Simulation summary

Experimentally, UNi2 (P63/mmc) has a density of 13.46 g/cm³ (C14).
Task: estimate the r2SCAN result for C14 Laves phase UNi2.
Answer: D_calc 13.78 g/cm^3, formation energy with respect to competing phases 30 meV atom⁻¹ and Fermi-level density of states 0.96 per eV per atom

Task: estimate the r2SCAN result for the niobium silicide Nb5Si2 (C2/m).
Answer: E_form -0.51 eV atom⁻¹

Task: estimate the r2SCAN+U result for the cadmium manganese oxide CdMnO3 (Pnma).
Answer: E_form -1.62 eV atom⁻¹

Q: What does r2SCAN+U give for quadruple perovskite CaCu3Fe4O12 (Im-3)?
A: The E_form is -1.45 eV atom⁻¹.

Q: What does r2SCAN give for La2FeTiPN3 (P4/nmm)?
A: The magnetic moment per atom is 0.00 μ_B/atom.

Task: estimate the r2SCAN result for the chromium aluminum boride Cr4AlB4 (Immm) (no spin).
Answer: compression modulus 273 GPa

Q: What does r2SCAN+rVV10 give for BiNbSe4 (P2/c)?
A: The volume is 26.9 Å³ per atom.

Q: What does r2SCAN give for La3NiO4 (P-3m1) (remark: the magnetic order is undecided)?
A: The maximum local magnetic moment is 0.43 Bohr magnetons, the abs(P(EF)) is 27 % and the energy gain of the FM state over the most stable alternative spin configuration is -1 meV per magnetic atom.

Q: What does SCAN give for Sc2(CN2)3 (R-3c)?
A: The volume is 13.4 Å³ per atom.

Q: What does r2SCAN give for the hafnium titanium cadmium carbide HfTi2CdC2 (P63/mmc)?
A: The calculated energy gap is 0.00 eV.

Q: What does r2SCAN+rVV10 give for the copper tantalum oxide Cu2TaO4 (P21/c)?
A: The maximum local magnetic moment is 0.63 Bohr magnetons, the net magnetization is 0.00 T and the energy gain of the FM state over the most stable alternative spin configuration is -15 meV per magnetic atom.

Q: What does r2SCAN+rVV10 give for PtSi2P4 (P2/m)?
A: The volume is 19.1 Å³ per atom.

Task: estimate the r2SCAN+rVV10 result for Ge1 P4 Si2 (P-1).
Answer: D_calc 3.54 g/cm^3, formation energy with respect to competing phases 32 meV atom⁻¹, cohesive energy 4.10 eV atom⁻¹ and Fermi-level density of states 0.09 per eV per atom

Task: estimate the r2SCAN result for a (11-20) slab of zirconium oxide Zr3O (R-3c).
Answer: surface energy per unit area 1.92 J/m2

Q: What does r2SCAN give for a (001) slab of Th-Co compound ThCo (I41/amd) (no spin)?
A: The surface energy per unit area is 0.96 J/m2.

Task: estimate the r2SCAN result for V5MnNi2 (P-4m2).
Answer: compression modulus 187 GPa